DFT results

crystal, symmetry, functional, result
GdO6OsSr2, P2_1/c, r²SCAN shifted to the HSE06 gap, refractive index at 589 nm (at 62° from a) 2.25; refractive index at 589 nm (at 35° from c) 2.25; refractive index at 589 nm (at 32° from b) 2.33
BrCl4Ta, P-1, r²SCAN+rVV10, formation energy -1.53 eV/atom